Calculated properties

Zr2TcIn [P4/mmm] by phonons alone in r2SCAN, at 300 K => electron mean free path λ at room temperature (r2SCAN, with any SOC correction) 12.3 nm, r2SCAN electron-phonon resistivity at room temperature, SOC-corrected where applicable 32.63 μΩ·cm
ordered Hf0.25Zr0.75N [R-3m] by the Boltzmann equation for a metal (on r2SCAN's electron-phonon coupling, with PBEsol's spin-orbit correction) => electron mean free path λ at room temperature (r2SCAN, with any SOC correction) 4.6 nm, r2SCAN electron-phonon resistivity at room temperature, SOC-corrected where applicable 17.46 μΩ·cm, 300 K resistivity of 8-nm-wide square nanowires from r2SCAN, corrected for spin-orbit interaction where applicable 25.6 μΩ·cm, electron Drude lifetime τD at room temperature from r2SCAN, with spin–orbit correction if any 4.4 fs, r2SCAN electrical resistivity anisotropy ratio (max/min, including any SOC correction) 1.14, phonon-limited resistivity at room temperature along the most conductive direction (r2SCAN, with any spin-orbit correction) 16.77 μΩ·cm
mitrofanovite Pt3Te4 [R-3m] by the Boltzmann equation for a metal (on r2SCAN's electron-phonon coupling, with PBEsol's spin-orbit correction) => electron mean free path λ at room temperature (r2SCAN, with any SOC correction) 10.1 nm, r2SCAN electron-phonon resistivity at room temperature, SOC-corrected where applicable 23.35 μΩ·cm, 300 K resistivity of 8-nm-wide square nanowires from r2SCAN, corrected for spin-orbit interaction where applicable 35.6 μΩ·cm, electron Drude lifetime τD at room temperature from r2SCAN, with spin–orbit correction if any 14.8 fs, ratio of the resistivity along the least conductive direction to that along the most conductive 3.73, smallest principal value of the phonon-limited resistivity tensor at room temperature 17.65 μΩ·cm
Sc2ZnSi2 [C2/m] by phonons alone in r2SCAN, at 300 K => electron mean free path λ at room temperature (r2SCAN, with any SOC correction) 4.7 nm, r2SCAN electron-phonon resistivity at room temperature, SOC-corrected where applicable 56.28 μΩ·cm